Calculations on an O atom (neighbours In at 2.07 Å (which has 6 O), In at 2.13 Å (6 O), In at 2.15 Å (6 O)) in amorphous multicomponent oxide with In, Ga and Zn cations in a mole ratio of 3:1:2 (non-defective cell, melt-quench realization 5, spectrum broadened by 1 eV, photon energies calibrated using the experimental ZnO peak) with r²SCAN with a full core hole (remark: not checked against measurements; a learned potential made the glass) yield an absolute height of the 1st of 2 peaks in the oxygen K-edge absorption spectrum of 0.98 Mb and a X-ray absorption cross-section σ at the 2nd of 2 O K-edge peaks of 0.73 Mb.
With LAK with a full core hole on r²SCAN geometries, we obtain for an O atom (neighbours Ga at 1.89 Å (which has 4 O), Zn at 1.92 Å (3 O), Zn at 2.06 Å (4 O), Zn at 2.29 Å (4 O); 2.72 Å from the defect) at an O vacancy (charge +2; the missing O was bonded to 1 Ga and 3 Zn; nearest metals Zn at 2.0 Å, Zn at 2.4 Å, Zn at 2.6 Å, Ga at 2.6 Å and Zn at 3.0 Å) in amorphous Ga-Zn oxide (Ga:Zn = 1:5) (1 eV broadening, energy scale calibrated to ZnO's measured peak) (remark: not checked against measurements; a learned potential made the glass) an absolute height of the 1st of 2 peaks in the oxygen K-edge absorption spectrum of 1.21 Mb and a X-ray absorption cross-section σ at the 2nd of 2 O K-edge peaks of 0.48 Mb.
With r²SCAN with half a core hole, we obtain for an O atom (neighbours Ga at 1.85 Å (which has 5 O), Ga at 1.85 Å (4 O), Zn at 2.08 Å (4 O)) in InGaZnO₄ (amorphous, low density, 4.75 g/cm³) (non-defective cell, melt-quench realization 6, spectrum broadened by 1 eV, photon energies calibrated using the experimental ZnO peak) (remark: not checked against measurements; a learned potential made the glass) an absolute height of the 1st of 3 peaks in the oxygen K-edge absorption spectrum of 1.38 Mb, a X-ray absorption cross-section σ at the 2nd of 3 O K-edge peaks of 0.94 Mb and a photoabsorption cross-section σ at the 3rd of 3 O K-edge peaks of 0.59 Mb.
With r²SCAN with a full core hole, we obtain for an O atom (neighbours Ga at 1.83 Å (which has 4 O), Ga at 1.84 Å (4 O)) in amorphous gallium zinc oxide with an atomic Ga:Zn ratio of 5:1 (non-defective cell, melt-quench realization 3, spectrum broadened by 1 eV, photon energies calibrated using the experimental ZnO peak) (remark: not checked against measurements; a learned potential made the glass) an absolute height of the 1st of 3 peaks in the oxygen K-edge absorption spectrum of 1.39 Mb, a X-ray absorption cross-section σ at the 2nd of 3 O K-edge peaks of 0.98 Mb and a photoabsorption cross-section σ at the 3rd of 3 O K-edge peaks of 0.42 Mb.
With r²SCAN with a full core hole, we obtain for an O atom (neighbours Ga at 1.81 Å (which has 3 O), Ga at 1.85 Å (4 O), Zn at 1.92 Å (3 O); 2.54 Å from the defect) at an O vacancy (charge 0; the missing O was bonded to 3 Ga and 1 Zn; nearest metals Ga at 1.6 Å, Ga at 1.7 Å, Ga at 2.1 Å, Zn at 2.4 Å and Ga at 3.1 Å) in amorphous gallium zinc oxide with an atomic Ga:Zn ratio of 1:2 (broadening of 1 eV, energy axis shifted so the ZnO peak matches experiment) (remark: not checked against measurements; a learned potential made the glass) an absolute height of the 1st of 4 peaks in the oxygen K-edge absorption spectrum of 1.04 Mb, a X-ray absorption cross-section σ at the 2nd of 4 O K-edge peaks of 1.08 Mb, a photoabsorption cross-section σ at the 3rd of 4 O K-edge peaks of 0.46 Mb and an O K-edge absorption cross section at the 4th of 4 peaks of 0.46 Mb.
Calculations on an O atom (neighbours Ga at 1.86 Å (which has 4 O), Ga at 1.89 Å (4 O), In at 2.17 Å (6 O)) in amorphous In-Ga oxide (In:Ga = 1:2) (defect-free, quenched sample 7, 1 eV broadening, energy scale calibrated to ZnO's measured peak) with r²SCAN with half a core hole (remark: not checked against measurements; a learned potential made the glass) yield an absolute height of the 1st of 2 peaks in the oxygen K-edge absorption spectrum of 1.09 Mb and a X-ray absorption cross-section σ at the 2nd of 2 O K-edge peaks of 1.16 Mb.
Calculations on an O atom (neighbours Zn at 1.99 Å (which has 4 O), Zn at 2.01 Å (4 O), Zn at 2.01 Å (4 O), In at 2.08 Å (4 O); 2.63 Å from the defect) at an O vacancy (charge 0; the missing O was bonded to 2 In and 1 Zn; nearest metals In at 1.6 Å, Zn at 1.6 Å, In at 2.1 Å, Zn at 2.9 Å and Zn at 3.2 Å) in amorphous indium zinc oxide with an atomic In:Zn ratio of 1:2 (broadening of 1 eV, energy axis shifted so the ZnO peak matches experiment) with LAK with a full core hole on r²SCAN geometries (remark: not checked against measurements; a learned potential made the glass) yield an absolute height of the 1st of 2 peaks in the oxygen K-edge absorption spectrum of 0.95 Mb and a X-ray absorption cross-section σ at the 2nd of 2 O K-edge peaks of 1.15 Mb.
With r²SCAN with a full core hole, we obtain for an O atom (neighbours Ga at 1.89 Å (which has 4 O), Zn at 1.95 Å (5 O), Zn at 1.96 Å (4 O), In at 2.18 Å (6 O)) in amorphous multicomponent oxide with In, Ga and Zn cations in a mole ratio of 2:1:3 (non-defective cell, melt-quench realization 4, spectrum broadened by 1 eV, photon energies calibrated using the experimental ZnO peak) (remark: not checked against measurements; a learned potential made the glass) an absolute height of the 1st of 2 peaks in the oxygen K-edge absorption spectrum of 1.12 Mb and a X-ray absorption cross-section σ at the 2nd of 2 O K-edge peaks of 0.94 Mb.
With r²SCAN with a full core hole, we obtain for an O atom (neighbours In at 2.05 Å (which has 6 O), In at 2.12 Å (6 O), In at 2.17 Å (6 O), In at 2.65 Å (5 O); 2.75 Å from the defect) at an O vacancy (charge 0; the missing O was bonded to 2 In and 1 Ga; nearest metals In at 1.6 Å, Ga at 1.7 Å, In at 2.6 Å, In at 3.3 Å and In at 3.6 Å) in amorphous indium gallium oxide with an atomic In:Ga ratio of 2:1 (broadening of 1 eV, energy axis shifted so the ZnO peak matches experiment) (remark: not checked against measurements; a learned potential made the glass) an absolute height of the 1st of 3 peaks in the oxygen K-edge absorption spectrum of 1.03 Mb, a X-ray absorption cross-section σ at the 2nd of 3 O K-edge peaks of 0.65 Mb and a photoabsorption cross-section σ at the 3rd of 3 O K-edge peaks of 0.71 Mb.
With LAK with a full core hole on r²SCAN geometries, we obtain for an O atom (neighbours Ga at 1.83 Å (which has 4 O), Ga at 1.86 Å (5 O), In at 2.16 Å (6 O)) in amorphous In-Ga oxide (In:Ga = 1:1) (defect-free, quenched sample 6, 1 eV broadening, energy scale calibrated to ZnO's measured peak) (remark: not checked against measurements; a learned potential made the glass) an absolute height of the 1st of 2 peaks in the oxygen K-edge absorption spectrum of 1.06 Mb and a X-ray absorption cross-section σ at the 2nd of 2 O K-edge peaks of 0.98 Mb.
Calculations on an O atom (neighbours Ga at 1.94 Å (which has 6 O), Ga at 1.97 Å (5 O), In at 2.06 Å (5 O); 2.81 Å from the defect) at an O vacancy (charge 0; the missing O was bonded to 2 In and 1 Ga; nearest metals In at 2.2 Å, In at 2.3 Å, Ga at 2.9 Å, In at 3.0 Å and Zn at 3.4 Å) in amorphous multicomponent oxide with In, Ga and Zn cations in a mole ratio of 2:3:1 (broadening of 1 eV, energy axis shifted so the ZnO peak matches experiment) with r²SCAN with half a core hole (remark: not checked against measurements; a learned potential made the glass; it may ionize in a larger cell) yield an absolute height of the 1st of 3 peaks in the oxygen K-edge absorption spectrum of 0.61 Mb, a X-ray absorption cross-section σ at the 2nd of 3 O K-edge peaks of 1.05 Mb and a photoabsorption cross-section σ at the 3rd of 3 O K-edge peaks of 1.05 Mb.
Calculations on an O atom (neighbours In at 2.13 Å (which has 5 O), In at 2.14 Å (5 O), In at 2.14 Å (5 O), In at 2.38 Å (6 O)) in amorphous indium zinc oxide with an atomic In:Zn ratio of 2:1 (defect-free melt-quenched model 7, after rearrangement to a lower-energy configuration, 1 eV broadening, energies calibrated against the measured peak of ZnO) with LAK with a full core hole on r²SCAN geometries (remark: not checked against measurements; a learned potential made the glass) yield an absolute height of the 1st of 4 peaks in the oxygen K-edge absorption spectrum of 1.18 Mb, a X-ray absorption cross-section σ at the 2nd of 4 O K-edge peaks of 0.69 Mb, a photoabsorption cross-section σ at the 3rd of 4 O K-edge peaks of 0.75 Mb and an O K-edge absorption cross section at the 4th of 4 peaks of 0.37 Mb.